Rb₂MgI₄ (I4/mmm, tetragonal)
functional: r2SCAN
mass per unit volume: 3.78 g cm⁻³
E_compound − E_competing phases: 36 meV atom⁻¹
cohesive energy per atom: 2.66 eV/atom

LuYSe₂F₂ (Immm, orthorhombic)
functional: r2SCAN
mass per unit volume: 5.17 g cm⁻³
E_compound − E_competing phases: 60 meV atom⁻¹
cohesive energy per atom: 5.66 eV/atom

Li₂GeTeO₆ (R3, rhombohedral)
functional: PBE
mass per unit volume: 5.26 g cm⁻³
cohesive energy per atom: 4.30 eV/atom

IrMo₂Te₄I₃ (P312, trigonal)
functional: r2SCAN+D4
mass per unit volume: 7.05 g cm⁻³
E_compound − E_competing phases: 115 meV atom⁻¹

La₂Mg (I4/mmm, tetragonal)
functional: PBE
mass per unit volume: 5.00 g cm⁻³
E_compound − E_competing phases: 22 meV atom⁻¹
cohesive energy per atom: 3.38 eV/atom
electronic DOS g(EF): 1.11 per eV per atom

Fe2V4O13 (P-1)
functional: r2SCAN+U
mass per unit volume: 2.49 g cm⁻³
measured: Fe2V4O13 (phase not stated): density = 3.12 g/cm³ (crystalline phase)

CoFe3Sc2O8 (Imm2)
functional: r2SCAN+U
mass per unit volume: 4.62 g cm⁻³
E_compound − E_competing phases: 41 meV atom⁻¹

Rb3Co2O5 (C2/m)
functional: r2SCAN+U
mass per unit volume: 4.13 g cm⁻³
E_compound − E_competing phases: 18 meV atom⁻¹

ordered KMgAs₀.₅P₀.₅ (P4/nmm, tetragonal)
functional: r2SCAN+rVV10
mass per unit volume: 2.53 g cm⁻³
E_compound − E_competing phases: 2 meV atom⁻¹
cohesive energy per atom: 2.85 eV/atom

MgAu₂S₂ (I4̄2d, tetragonal)
functional: r2SCAN
mass per unit volume: 6.98 g cm⁻³
cohesive energy per atom: 3.53 eV/atom

Cs₂AgVS₄ (Fddd, orthorhombic)
functional: PBE
mass per unit volume: 3.50 g cm⁻³
E_compound − E_competing phases: -53 meV atom⁻¹
cohesive energy per atom: 3.71 eV/atom

SrCeF₆ (P2₁/m, monoclinic), non-spin-polarized
functional: r2SCAN
mass per unit volume: 5.13 g cm⁻³
cohesive energy per atom: 5.50 eV/atom

MnFe3B (Pmmn)
functional: r2SCAN
mass per unit volume: 7.45 g cm⁻³
E_compound − E_competing phases: 22 meV atom⁻¹
cohesive energy per atom: 4.85 eV/atom
electronic DOS g(EF): 0.60 per eV per atom

LiAgF₅ (P4/n, tetragonal)
functional: r2SCAN
mass per unit volume: 3.92 g cm⁻³
E_compound − E_competing phases: -1 meV atom⁻¹
cohesive energy per atom: 2.89 eV/atom

Rb₂LiCuCl₆ (Fm3̄m, cubic)
functional: r2SCAN+rVV10
mass per unit volume: 3.23 g cm⁻³
E_compound − E_competing phases: 21 meV atom⁻¹
cohesive energy per atom: 3.15 eV/atom

Ni₃Pt (P6₃/mmc, hexagonal)
functional: PBE
mass per unit volume: 12.62 g cm⁻³
E_compound − E_competing phases: 28 meV atom⁻¹
cohesive energy per atom: 5.00 eV/atom
electronic DOS g(EF): 2.02 per eV per atom

Y₂Cu₁₅Al₂ (R3̄m, rhombohedral)
functional: r2SCAN
mass per unit volume: 7.55 g cm⁻³
E_compound − E_competing phases: 32 meV atom⁻¹
cohesive energy per atom: 4.06 eV/atom
electronic DOS g(EF): 0.50 per eV per atom

Rb₂FeI₄ (P1̄, triclinic)
functional: r2SCAN+U
mass per unit volume: 3.82 g cm⁻³
E_compound − E_competing phases: -22 meV atom⁻¹

CsSrAs (P4/nmm)
functional: r2SCAN
mass per unit volume: 3.94 g cm⁻³
E_compound − E_competing phases: -73 meV atom⁻¹
cohesive energy per atom: 2.79 eV/atom

NiMn₂TaO₆ (P1, triclinic)
functional: r2SCAN
mass per unit volume: 6.86 g cm⁻³

CaMnO₂Cl (Cmcm, orthorhombic)
functional: r2SCAN+U
mass per unit volume: 3.22 g cm⁻³

MgSiO2(OH)2 (Pm)
functional: r2SCAN+rVV10
mass per unit volume: 3.43 g cm⁻³
E_compound − E_competing phases: 114 meV atom⁻¹
cohesive energy per atom: 5.09 eV/atom
measured: MgSiO2(OH)2 (phase H, Pnnm): density = 3.466 g/cm³

Ni3S8 (R-3)
functional: PBE
mass per unit volume: 4.06 g cm⁻³
E_compound − E_competing phases: 68 meV atom⁻¹
cohesive energy per atom: 3.70 eV/atom
electronic DOS g(EF): 0.65 per eV per atom

Li₂BeH₄ (lithium tetrahydroberyllate) (P2₁/c, monoclinic)
functional: r2SCAN
mass per unit volume: 0.76 g cm⁻³
E_compound − E_competing phases: -26 meV atom⁻¹
cohesive energy per atom: 2.69 eV/atom